B3PSb2 in P3m1, No. 156, (0001)-plane biaxial strain: +2%; HSE06+D3(BJ); calculated band-gap energy: 1.15 eV